{"compound": "KCa2LaF8", "space_group": "I4/mmm", "method": "Boltzmann equation in r²SCAN", "share of the lattice thermal conductivity that is tunnelling between modes at 300 K by the Boltzmann equation in r2SCAN [%]": 15.96, "ratio of the best direction's lattice thermal conductivity to the worst's at 300 K by the Boltzmann equation in r2SCAN": 1.05, "lattice thermal conductivity in its worst direction at 300 K by the Boltzmann equation in r2SCAN [W/(m K)]": 2.90, "mean width of the phonons, as a share of their frequency, at 300 K by the Boltzmann equation in r2SCAN [%]": 4.53, "mean lattice thermal conductivity in r2SCAN at 300 K [W/(m K)]": 2.99}
{"compound": "Zr4CN(110)", "space_group": "Imma", "method": "DFT-r2SCAN", "surface energy [J/m²]": 1.71}
{"compound": "CaGa2N2", "space_group": "R-3m", "method": "AMSET without the carriers' screening of phonons (r²SCAN's bands fitted to HSE06's, with spin-orbit coupling)", "mobility of holes at 300 K by AMSET [cm²/(V s)]": 292, "peak power factor with holes at 300 K by AMSET [μW/(cm K²)]": 7.5, "Seebeck coefficient with 10¹⁹ holes per cm³ at 300 K by AMSET [μV/K]": 217, "peak figure of merit with holes at 300 K for an assumed lattice": 0.21, "mobility of holes at 300 K by AMSET along the second-best axis [cm²/(V s)]": 69, "rate at which polar phonons scatter holes in the pure crystal at 300 K [per ps]": 13.9}
{"compound": "ZrNiIr(010)", "space_group": "Imma", "system": "spin polarisation off", "method": "DFT-r2SCAN", "surface energy [J/m²]": 2.26}